Simulation summary

According to r2SCAN meta-GGA, Ti$_3$Mo$_3$Al$_{11}$Ga [Cm, No. 8] (mid pair) has a minimum distance between the two gallium atoms of 3.807 Å.
According to DFT (PBE), GaScAl$_2$O$_6$ [R3, No. 146] has an electron effective mass m* of 0.44 mₑ.
At the PBE+rVV10L level, ordered In$_{0.5}$Al$_{0.5}$N [P3m1, No. 156] shows a theoretical maximum gap around the Fermi energy of 0.848 eV and a theoretical E$_{gap}$ (HOMO-LUMO) of 0.848 eV. Experimentally, In0.5Al0.5N (alloy, wurtzite, P63mc) has an optical gap of 2.56 eV (film, sputtered on sapphire, degenerate n-type 10^20-10^21 cm-3, Burstein-Moss shifted).
At the DFT (PBEsol) level, NiPdAl$_4$O$_8$ [F-43m, No. 216] shows a cell volume per atom of 9.9 A^3/atom.
According to PW91, a neutral Ni-on-Al antisite (next to 6 Al and 4 Ni) in Rh2Ni3Al10 [P4/mmm] (30-atom cell) has an average DOS within approximately ±0.4 eV of the Fermi level of 0.447 states/eV per atom.
At the AM05 level, Nb$_8$CN$_7$ [P-3m1, No. 164] (remark: doubtful: it includes the strain energy of another functional's geometry) shows a ΔE$_f$ of -1.34 eV per atom.
At the PBEsol+D3(BJ) level, a 2D form of ordered SnS$_{1.5}$Se$_{0.5}$ [C2/m, No. 12] (2 layers thick) shows an IP of 6.28 eV.
At the DFT (PBEsol) level, the Ti$_2$CN (11-20) surface [R-3m, No. 166] (9.1 Å thick layer) shows a theoretical bandgap of 0.00 eV.